First-principles data

YHTeSe [Pm] was studied in HSE06+D3, where its lowest zone-centre optic mode frequency (negative when imaginary) equals 36.31 cm⁻¹.

Within MACE-MPA-0 (machine-learned potential), tetragonal magnesium boronitride (Mg3BN3) [P4/mmm] (biaxial ε∥ = +1%, (001) plane) is found to have a strain energy of 1.325 meV per atom and a mean biaxial stress (tension positive) of 1.927 GPa.

Within DFT-PBEsol, orthorhombic HfRuVN3 [Imm2] is found to have a volume per atom of 10.5 Å3/atom.

Within r2SCAN+SOC, ZrVSb [I4/mmm] is found to have a ΔHf of -0.54 eV per atom.

Within DFT-r2SCAN, orthorhombic Ru2NiAl3 [Cmmm] (cell parameters taken from Ru2PtAl3) is found to have an electron-phonon interaction constant lambda of 0.121 and a 300 K electron mean free path of 28.55 nm.

Within PET-OMAD-S (machine-learned potential), monoclinic PbCd2SeS2 [Cm] is found to have a maximum zone-centre phonon frequency ω_max of the modelled cell of 283.6 cm⁻¹.

triclinic Cs2RbK3TeS2Se3 [P1] was studied in DFT-HSE06, where its maximum zone-centre phonon frequency ω_max of the modelled cell equals 377.9 cm⁻¹ and its energy of mixing ΔE_mix (reference states: Rb3K3TeS2Se3 and Cs3K3TeS2Se3, both in space group R3) equals 1.665 meV per atom.

triclinic CsSiS3 [P-1] (cell parameters taken from CsSiSe3) was studied in PET-OMat-S+D3(BJ) (machine-learned potential), where its lowest zone-centre optic mode frequency (negative when imaginary) equals 15.40 cm⁻¹.

monoclinic Pb6S5Se [C2/m] was studied in DFT-r2SCAN, where its ΔHf equals -0.69 eV per atom.

tetragonal Hf2PdH2 [I4/mmm] was studied in SevenNet-0 (machine-learned potential), where its ΔHf equals -0.56 eV per atom.

tetragonal La2Pd2PSbO2 [P4mm] was studied in DFT-HSE06, where its volume per atom equals 19.2 Å3/atom.

orthorhombic HgGePAs [I212121] was studied in DFT-HSE06, where its theoretical Eg^dir equals 0.215 eV.

tetragonal YAg2Ga2 [I4/mmm] was studied in DFT-HSE06, where its D(E) averaged from about 0.2 eV below to about 0.2 eV above EF equals 0.407 states/eV per atom, its GH equals 27.57 GPa, its isotropic Young's modulus in the Voigt–Reuss–Hill (VRH) scheme equals 74.63 GPa, its stiffness matrix element C11 equals 104.8 GPa, its stiffness matrix element C12 equals 73.54 GPa and its stiffness matrix element C13 equals 73.29 GPa.

Within DFT-PBEsol, monoclinic Na2AcLuS4 [P2/m] is found to have a lowest zone-centre optic mode frequency (negative when imaginary) of 52.45 cm⁻¹, an average electronic part of the relative permittivity of 5.287 and a static refractive index n(0) averaged over directions of 2.299.

HfSiC2 [P3m1] (-1% uniaxial strain along [0001]) was studied in PBEsol on HSE06 bands + SOC, where its electron mobility μe in the loading direction at T = 300 K equals 137.3 cm²/Vs, its direction-averaged hole drift mobility at 300 K equals 12.61 cm²/Vs, its μh along the stress axis at 300 K equals 10.86 cm²/Vs and its mean hole mobility transverse to the applied stress at 300 K equals 13.48 cm²/Vs.

Within DFT-HSE06, trigonal Cd2HgZn3S6 [P3m1] is found to have a theoretical band gap Eg of 1.89 eV.

triclinic dicalcium diarsenate (Ca2As2O7) [P-1] was studied in DFT-r2SCAN, where its ΔHf equals -2.28 eV per atom.

Within DFT (LDA), tetragonal YTaGe [P4/nmm] (remark: doubtful: the average over energy may be far from the value at the Fermi level itself, and can even change the other way) is found to have a D(E) averaged from about 0.2 eV below to about 0.2 eV above EF of 1.000 states/eV per atom.

Within DFT-HSE06, tetragonal AgCuHgSnSe4 [I-4] (cell parameters taken from AgCuHgGeSe4) is found to have a theoretical Eg^dir of 0.281 eV.

Within MACE-MPA-0 (machine-learned potential), monoclinic BaSrCu4O6 [C2/m] is found to have a volume per atom of 14.7 Å3/atom.

Within r2SCAN+D3(BJ)-ATM, tetragonal HfZr2SiO8 [P-42m] is found to have an electron effective mass of 2.30 m0.

Sc3HF2Br3I3 [Cm] was studied in vdW-DF2, where its energy of mixing ΔE_mix (reference states: ScHBrI and ScFBrI, both in space group R3m) equals -3.931 meV per atom.

cubic NbCoSi [F-43m] (+3% [111] uniaxial strain) was studied in DFT-PBEsol, where its lowest zone-centre optic mode frequency (negative when imaginary) equals 273.1 cm⁻¹.

tetragonal Mg3Ti4Al [P4/mmm] (cell parameters taken from Mg3Sc4Al) was studied in DFT-PBEsol (remark: doubtful: two programs disagree under PBEsol), where its maximum atom-resolved spin moment equals 0.865 Bohr magnetons.